First-principles data

1. orthorhombic Mg-Pt-Al compound Mg3Pt3Al2 (Immm, No. 71): DFT-LDA average DOS within approximately ±0.2 eV of the Fermi level 0.293 states/eV per atom
2. orthorhombic Mn-Pt-Ni compound MnPt2Ni5 (Cmmm, No. 65): DFT-LDA average DOS within approximately ±0.2 eV of the Fermi level 1.536 states/eV per atom, spin polarization ratio near the Fermi energy -28.75 %, highest spin magnetic moment among all atomic sites 2.999 Bohr magnetons
3. NbPtNi2Al4 (R3m): DFT (PBEsol) average DOS within approximately ±0.2 eV of the Fermi level 0.437 states/eV per atom
4. tetragonal Mg-Zr-Zn compound MgZrZn (P4/nmm, No. 129): r2SCAN meta-GGA average DOS within approximately ±0.2 eV of the Fermi level 0.520 states/eV per atom
5. In2PbFeCl6 (R-3), -0.8% uniaxial strain along [11-20]: PBEsol+SOC average DOS within approximately ±0.2 eV of the Fermi level 0.752 states/eV per atom, highest spin magnetic moment among all atomic sites 3.408 Bohr magnetons, maximum magnitude of the site-projected orbital moment 0.236 Bohr magnetons
6. monoclinic CuAg2Se (copper silver selenide) (C2/m, No. 12): LDA+U average DOS within approximately ±0.2 eV of the Fermi level 0.249 states/eV per atom
7. tetragonal Co-Ni-Ag compound Co4Ni3Ag (P-4m2, No. 115): DFT (PBEsol) average DOS within approximately ±0.2 eV of the Fermi level 1.045 states/eV per atom, spin polarization ratio near the Fermi energy -69.63 %, highest spin magnetic moment among all atomic sites 1.670 Bohr magnetons
8. monoclinic Pd-Fe compound PdFe (C2/m, No. 12): DFT (PBEsol) average DOS within approximately ±0.2 eV of the Fermi level 0.672 states/eV per atom, mean Fermi velocity ⟨v_F⟩ 3.772 10⁵ m/s, spin polarization ratio near the Fermi energy -59.56 %, highest spin magnetic moment among all atomic sites 2.855 Bohr magnetons [expt.: PdFe (CuAu (L1_0) type, ordered, P4/mmm): ordered moment = 2.9 μB (for Fe, extrapolated to 0 K, neutron diffraction and magnetization)]
9. tetragonal Mn2NiGaN (manganese nickel gallium nitride) (P4/mmm, No. 123): rSCAN average DOS within approximately ±0.2 eV of the Fermi level 0.569 states/eV per atom, spin polarization ratio near the Fermi energy 10.51 %, highest spin magnetic moment among all atomic sites 2.381 Bohr magnetons
10. cubic CoRu2Sb (cobalt ruthenium antimonide) (Fm-3m, No. 225), +2% biaxial strain in the (111) plane: v2-sregTM average DOS within approximately ±0.2 eV of the Fermi level 0.675 states/eV per atom, mean Fermi velocity ⟨v_F⟩ 2.970 10⁵ m/s, spin polarization ratio near the Fermi energy 62.30 %, highest spin magnetic moment among all atomic sites 1.748 Bohr magnetons
11. α-WB (I41/amd, No. 141), -0.5% biaxial strain in the (110) plane: DFT (PBEsol) average DOS within approximately ±0.2 eV of the Fermi level 0.293 states/eV per atom, elastic strain energy 1.288 meV per atom, mean biaxial stress (tension positive) -3.951 GPa
12. tetragonal Nb4C5 (niobium carbide) (I4/m, No. 87), on the lattice of Nb4N5: DFT (PBEsol) average DOS within approximately ±0.2 eV of the Fermi level 0.406 states/eV per atom
13. tetragonal In2Cu2NiAuTa2 (P-4m2, No. 115): HSE06 hybrid DFT average DOS within approximately ±0.2 eV of the Fermi level 0.350 states/eV per atom, G_VRH 49.05 GPa, VRH Young's modulus 133.8 GPa, elastic tensor component C11 248.9 GPa, elastic tensor component C12 93.38 GPa, elastic tensor component C13 149.0 GPa
14. hexagonal Nb-Au compound NbAu2 (P6/mmm, No. 191), +3% biaxial strain in the (0001) plane: revTPSS (remark: doubtful) average DOS within approximately ±0.2 eV of the Fermi level 0.325 states/eV per atom, mean Fermi velocity ⟨v_F⟩ 5.362 10⁵ m/s
15. NbAg2 (P6/mmm), +3.38% shear strain between [0001] and [1-100]: optPBE-vdW average DOS within approximately ±0.2 eV of the Fermi level 0.352 states/eV per atom, mean Fermi velocity ⟨v_F⟩ 4.453 10⁵ m/s, elastic strain energy 2.082 meV per atom, shear stress component 1.124 GPa
16. tetragonal Fe-Co compound Fe7Co (I4/mmm, No. 139): DFT (PBEsol) average DOS within approximately ±0.2 eV of the Fermi level 0.867 states/eV per atom, spin polarization ratio near the Fermi energy 33.79 %, G_VRH 100.1 GPa, VRH Young's modulus 258.4 GPa, elastic tensor component C11 352.4 GPa, elastic tensor component C12 110.2 GPa
17. tetragonal Ga2Y2Ge2N (I4/mmm, No. 139), at 7.5 GPa: r2SCAN-L average DOS within approximately ±0.2 eV of the Fermi level 0.358 states/eV per atom
18. cubic Ti-Co-Cu-Ni compound TiCoCuNi (F-43m, No. 216), on the lattice of TiCoCuAl: r2SCAN meta-GGA (remark: doubtful) average DOS within approximately ±0.2 eV of the Fermi level 0.812 states/eV per atom, mean Fermi velocity ⟨v_F⟩ 3.408 10⁵ m/s, spin polarization ratio near the Fermi energy -8.16 %, elastic tensor component C11 135.5 GPa, elastic tensor component C12 145.4 GPa, elastic tensor component C44 106.4 GPa
19. hexagonal Ti2PBi (P63/mmc, No. 194): HSE06 hybrid DFT average DOS within approximately ±0.2 eV of the Fermi level 0.271 states/eV per atom
20. trigonal GeZnSi2O6 (P3m1, No. 156): DFT (PBEsol) average DOS within approximately ±0.2 eV of the Fermi level 0.077 states/eV per atom
21. orthorhombic Pd3B2 (palladium boride) (Imma, No. 74): r2SCAN meta-GGA average DOS within approximately ±0.2 eV of the Fermi level 0.269 states/eV per atom
22. monoclinic VSn2Se6 (vanadium tin selenide) (C2/m, No. 12), +3% uniaxial strain along [010]: r2SCAN+D3(BJ) average DOS within approximately ±0.2 eV of the Fermi level 0.314 states/eV per atom, spin polarization ratio near the Fermi energy 69.66 %, highest spin magnetic moment among all atomic sites 1.480 Bohr magnetons, elastic strain energy 5.414 meV per atom, σ_uniaxial (tensile > 0) 2.385 GPa
23. rhombohedral V-Ir-Ni compound V4IrNi3 (R-3m, No. 166), at 4.5 GPa: DFT (PBEsol) average DOS within approximately ±0.2 eV of the Fermi level 1.173 states/eV per atom, spin polarization ratio near the Fermi energy -16.52 %, highest spin magnetic moment among all atomic sites 0.393 Bohr magnetons
24. tetragonal Ti4TaC5 (titanium tantalum carbide) (I4/m, No. 87): TM average DOS within approximately ±0.2 eV of the Fermi level 0.215 states/eV per atom
25. rhombohedral In3Te4 (indium telluride) (R-3m, No. 166), +3% uniaxial strain along [0001]: HSE06+D3(BJ) average DOS within approximately ±0.2 eV of the Fermi level 0.182 states/eV per atom, elastic strain energy 3.286 meV per atom, σ_uniaxial (tensile > 0) 1.150 GPa
26. tetragonal Ir-Co compound Ir3Co (I4/mmm, No. 139), +1% uniaxial strain along [001]: HSE12s average DOS within approximately ±0.2 eV of the Fermi level 0.435 states/eV per atom, spin polarization ratio near the Fermi energy 1.22 %, highest spin magnetic moment among all atomic sites 2.550 Bohr magnetons
27. tetragonal Rb2VBr5 (rubidium vanadium bromide) (I4mm, No. 107), -1.6% uniaxial strain along [001]: WC (remark: doubtful: the average over energy may be far from the value at the Fermi level itself, and can even change the other way) average DOS within approximately ±0.2 eV of the Fermi level 0.811 states/eV per atom
28. hexagonal Y-Fe compound YFe (P63/mmc, No. 194): DFT (PBEsol) average DOS within approximately ±0.2 eV of the Fermi level 1.074 states/eV per atom, mean Fermi velocity ⟨v_F⟩ 2.840 10⁵ m/s
29. cubic Tl2WBr6 (thallium tungsten bromide) (Fm-3m, No. 225): HSE06 hybrid DFT average DOS within approximately ±0.2 eV of the Fermi level 1.059 states/eV per atom
30. PbGeSi (P-3m1), +1.2% biaxial strain in the (0001) plane: SCAN average DOS within approximately ±0.2 eV of the Fermi level 0.483 states/eV per atom
31. triclinic Zr3Ti3N (zirconium titanium nitride) (P1, No. 1), at 4.5 GPa: DFT (PBEsol) average DOS within approximately ±0.2 eV of the Fermi level 1.073 states/eV per atom
32. La2ZrO2 (I4/mmm): MS1 average DOS within approximately ±0.2 eV of the Fermi level 1.476 states/eV per atom